Simulation summary

When a C atom (in C3H10N, which has no bond to the surface; bonded to 2 H, N and C) of reacted HNEtMe (turned into C3H10N (with H from the slab, with no bond to the surface)) on (0001)-oriented crystalline SiO2 (α-quartz) with 9.7 geminal surface hydroxyls per nm² (surface coverage 0.70 nm⁻²) is calculated with r2SCAN on r2SCAN+rVV10 geometries (remark: other products may be lower), the ground-state q_Bader(C) is 0.34 e, the atoms-in-molecules (AIM) charge on C with the core vacancy present and its charge counted is -0.74 e and the number of electrons gained by the adsorbate on core-hole formation from Bader analysis, which overestimates the charge transfer is 0.08.
We ran r2SCAN on r2SCAN+rVV10 geometries on a C atom (bonded to H and 2 C, and to Ni of the surface) of intact adsorbed hexafluoroacetylacetone (enol) on bare NiSi(010), in the setting Pnma, whose b is the shortest axis (coverage 0.89 per nm²) (remark: the thin slab distorts; the surface is metastable, as it has a lower form) and found that its ground-state q_Bader(C) is -0.03 e, its atoms-in-molecules (AIM) charge on C with the core vacancy present and its charge counted is -1.16 e and its number of electrons gained by the adsorbate on core-hole formation from Bader analysis, which overestimates the charge transfer is 0.82.
When a C atom (bonded to 2 H, O and C) of intact adsorbed EtOH on clean (111) surface of copper (surface coverage 1.14 nm⁻²) is calculated with r2SCAN on r2SCAN+rVV10 geometries (remark: the hole is probably overscreened in this small cell), the atoms-in-molecules (AIM) charge on C with the core vacancy present and its charge counted is -0.62 e and the number of electrons gained by the adsorbate on core-hole formation from Bader analysis, which overestimates the charge transfer is 0.38.
When a C atom (bonded to 2 H and 2 C; one of 2 alike) of intact adsorbed BuOH on Mo(110) with one threefold-site O atom per two top-layer Mo atoms (2×1 periodicity) (surface coverage 0.89 nm⁻²) is calculated with r2SCAN on r2SCAN+rVV10 geometries, the ground-state q_Bader(C) is 0.06 e and the initial-state ΔBE(C 1s) range across like atoms (max − min) is 0.26 eV.
We ran r2SCAN on r2SCAN+rVV10 geometries on a C atom (bonded to 3 H and Si; one of 3 alike) of intact adsorbed SiMe3(NMe2) on clean (0001) surface of ruthenium (surface coverage 0.99 nm⁻²) (remark: the hole is probably overscreened in this small cell; a charge-transfer final state, so the main line may lie higher) and found that its atoms-in-molecules (AIM) charge on C with the core vacancy present and its charge counted is -1.41 e and its number of electrons gained by the adsorbate on core-hole formation from Bader analysis, which overestimates the charge transfer is 0.57.
When a C atom (in C2H4; bonded to 2 H and C, and to N of the surface) of reacted C2H4 (inserted into a surface Si-N bond) on Si3N4 (amorphous, 4.3 NH2 + 4.3 NH per nm²) (surface coverage 0.86 nm⁻²) is calculated with r2SCAN on r2SCAN+rVV10 geometries (remark: one small patch, and a learned potential made the glass; the surface is metastable, as it has a lower form; other products may be lower), the ground-state q_Bader(C) is 0.33 e, the atoms-in-molecules (AIM) charge on C with the core vacancy present and its charge counted is -0.79 e and the number of electrons gained by the adsorbate on core-hole formation from Bader analysis, which overestimates the charge transfer is 0.73.
We ran r2SCAN on r2SCAN+rVV10 geometries on a C atom (bonded to H, N and C, and to Si of the surface; one of 2 alike) of intact adsorbed pyrrole on clean Si(100)-p(2×2) with buckled dimers (surface coverage 0.85 nm⁻²) and found that its ground-state q_Bader(C) is -0.23 e, its atoms-in-molecules (AIM) charge on C with the core vacancy present and its charge counted is -0.94 e and its number of electrons gained by the adsorbate on core-hole formation from Bader analysis, which overestimates the charge transfer is 0.51.
When a C atom (in C6H5CoO; bonded to H, 2 C and Co; one of 5 alike) of the adsorbed product of the step CoCp(CO)2 → Co(C5H5)(CO)* + CO* on bare W(110) (coverage 0.88 per nm²) is calculated with r2SCAN on r2SCAN+rVV10 geometries (remark: the product may have lower forms), the ground-state q_Bader(C) is -0.16 e, the atoms-in-molecules (AIM) charge on C with the core vacancy present and its charge counted is -1.25 e, the number of electrons gained by the adsorbate on core-hole formation from Bader analysis, which overestimates the charge transfer is 0.78 and the initial-state ΔBE(C 1s) range across like atoms (max − min) is 0.25 eV.
When a C atom (bonded to 3 H and N; C-N 1.47 Å; one of 6 alike) of intact adsorbed Ti(NMe2)4 on clean NiAl(110) (surface coverage 1.08 nm⁻²) is calculated with r2SCAN on r2SCAN+rVV10 geometries, the ground-state q_Bader(C) is 0.29 e, the atoms-in-molecules (AIM) charge on C with the core vacancy present and its charge counted is -0.79 e, the number of electrons gained by the adsorbate on core-hole formation from Bader analysis, which overestimates the charge transfer is 0.54 and the initial-state ΔBE(C 1s) range across like atoms (max − min) is 0.15 eV.
We ran r2SCAN on r2SCAN+rVV10 geometries on a C atom (bonded to H and 2 C; one of 3 alike) of intact adsorbed pyridine on amorphous HfO2 with 6.7 F per nm² (coverage 0.84 per nm²) (remark: one small patch, and a learned potential made the glass; the surface is metastable, as it has a lower form) and found that its ground-state q_Bader(C) is -0.02 e, its atoms-in-molecules (AIM) charge on C with the core vacancy present and its charge counted is -1.26 e, its number of electrons gained by the adsorbate on core-hole formation from Bader analysis, which overestimates the charge transfer is 0.12 and its initial-state ΔBE(C 1s) range across like atoms (max − min) is 0.35 eV.
We ran DFT-r2SCAN on Al on Ge's site next to C on Ge's site in diamond-cubic Ge (Fd-3m) (at the measured lattice, charge -1, atom: C with 1 Al at 2.06 Å and 3 Ge at 2.08 Å, part of the defect) and found that its C Bader charge q (ground state) is -1.52 e.
We ran r2SCAN on r2SCAN+rVV10 geometries on a C atom (bonded to 2 H, O and C) of intact adsorbed BuOH on Al2O3 (amorphous, 7.2 surface OH per nm²) (surface coverage 0.90 nm⁻²) (remark: one small patch, and a learned potential made the glass; the surface is metastable, as it has a lower form) and found that its ground-state q_Bader(C) is 0.43 e, its atoms-in-molecules (AIM) charge on C with the core vacancy present and its charge counted is -0.61 e and its number of electrons gained by the adsorbate on core-hole formation from Bader analysis, which overestimates the charge transfer is 0.11.